{"compound": "W6IrAl", "space_group": "Pm-3", "system": "Hg substituting for Al, 1 in 4", "method": "r²SCAN", "energy of substitution [eV]": 3.03}
{"compound": "yttrium palladium germanide YPdGe2", "space_group": "C2/m, #12", "system": "Ni_{Pd} center, 1/8 substitution", "method": "r²SCAN", "remark": "doubtful: the cells may differ in a second way, such as a distortion that only some of them made, so their differences needn't come from the stated change", "energy of substitution [eV]": 0.27}
{"compound": "Ta3RhCo8 intermetallic", "space_group": "P2/m, #10", "system": "Ti_{Ta} center (next to 10 Co and 2 Rh), 1/6 substitution", "method": "PBEsol", "energy of substitution [eV]": -0.16}
{"compound": "gold tin antimonide Au4Sn2Sb", "space_group": "P2_1/m, #11", "system": "Ag_{Au} center (7-fold site), 1/16 substitution", "method": "HSE06", "energy of substitution [eV]": 0.36}
{"compound": "MoSCl3", "space_group": "P-1", "system": "Se substituting for Cl (site 2 of 3), 1 in 24", "method": "r2SCAN+D3(BJ)", "energy of substitution [eV]": 1.31}
{"compound": "SrPdIn4", "space_group": "P21/m", "system": "Ag substituting for Pd, 1 in 4", "method": "SOGGA", "remark": "doubtful: it includes the strain energy of another functional's geometry", "energy of substitution [eV]": 1.03}
{"compound": "BiSc4SeTe2", "space_group": "P2/m, #10", "system": "S_{Se} center, 1/4 substitution", "method": "PET-OMat-S (machine-learned potential)", "energy of substitution [eV]": -0.49}
{"compound": "HgS3Se3Zn5", "space_group": "Pm, #6", "system": "P_{S} center (next to 2 Hg and 2 Zn), 1/6 substitution", "method": "vdW-DF2", "energy of substitution [eV]": 1.74}
{"compound": "BiCl5Hg4S2", "space_group": "P2_1, #4", "system": "Pb_{Hg} center (site 2 of 4), 1/8 substitution", "method": "r²SCAN", "remark": "doubtful", "energy of substitution [eV]": -0.77}
{"compound": "Ba2ZnBi2", "space_group": "C2/c", "system": "Sn substituting for Bi, 1 in 12", "method": "PET-MAD-S 1.6 (machine-learned potential)", "energy of substitution [eV]": 1.03}
{"compound": "calcium nickel boride CaNi4B", "space_group": "P6/mmm, #191", "system": "C_{B} center, 1/6 substitution", "method": "r²SCAN", "energy of substitution [eV]": 0.84}
{"compound": "scandium gallium aluminum nitride Sc2Ga2AlN5", "space_group": "R3m, #160", "system": "Ti_{Sc} center (site 2 of 2), 1/8 substitution", "method": "PET-OMat-S (machine-learned potential)", "energy of substitution [eV]": 0.91}
{"compound": "francium aluminum germanide FrAlGe", "space_group": "P4/nmm, #129", "system": "As_{Ge} center, 1/8 substitution", "method": "r2SCAN-L", "remark": "doubtful: it includes the strain energy of another functional's geometry", "energy of substitution [eV]": -0.84}
{"compound": "palladium selenide Pd3Se4", "space_group": "I4_1/amd, #141", "system": "Cl_{Se} center, 1/16 substitution", "method": "r2SCAN+SOC", "remark": "doubtful: it includes the strain energy of another functional's geometry", "energy of substitution [eV]": -0.07}
{"compound": "hafnium zirconium platinum selenide HfZrPtSe6", "space_group": "P3m1, #156", "system": "Sb_{Se} center (site 6 of 6), 1/24 substitution", "method": "HSE06", "remark": "doubtful: it includes the strain energy of another functional's geometry", "energy of substitution [eV]": 0.93}
{"compound": "HfS6Se2Zr3", "space_group": "P2/m, #10", "system": "Lu_{Zr} center (site 3 of 3), 1/6 substitution", "method": "MACE-MPA-0+D3(BJ) (machine-learned potential)", "energy of substitution [eV]": -0.17}
{"compound": "Ga5Al3As7Sb", "space_group": "Pm", "system": "In substituting for Al (site 1 of 3), 1 in 6", "method": "PET-MAD-S 1.6 (machine-learned potential)", "energy of substitution [eV]": 0.60}
{"compound": "titanium niobium tantalum carbide Ti2NbTa2C5", "space_group": "R-3m, #166", "system": "W_{Ti} center, 1/8 substitution", "method": "PBEsol", "energy of substitution [eV]": 1.58}
{"compound": "palladium sulfide Pd5S2", "space_group": "P-1, #2", "system": "Mn_{Pd} center (10-fold site), 1/20 substitution", "method": "r²SCAN", "energy of substitution [eV]": -0.95}
{"compound": "titanium aluminum carbide Ti3AlC", "space_group": "R-3m, #166", "system": "Bi_{Ti} center, 1/21 substitution", "method": "r²SCAN", "energy of substitution [eV]": 5.33}
{"compound": "Cd4Mg3S4Se3", "space_group": "P1, #1", "system": "Bi_{S} center (next to 1 Cd and 3 Mg), 1/8 substitution", "method": "PET-OMat-S (machine-learned potential)", "energy of substitution [eV]": 3.68}
{"compound": "Se2TeZn3", "space_group": "P3m1, #156", "system": "Cl_{Se} center (site 1 of 2), 1/8 substitution", "method": "rSCAN", "remark": "doubtful: it includes the strain energy of another functional's geometry", "energy of substitution [eV]": 1.28}
{"compound": "lithium lanthanum niobium oxide Li3LaNb4O12", "space_group": "Im-3, #204", "system": "Bi_{Nb} center, 1/8 substitution", "method": "HSE06", "energy of substitution [eV]": 4.78}
{"compound": "RuCo2NiAl4", "space_group": "P4/mmm", "system": "Mn substituting for Ru, 1 in 4", "method": "SevenNet-0 (machine-learned potential)", "energy of substitution [eV]": 0.77}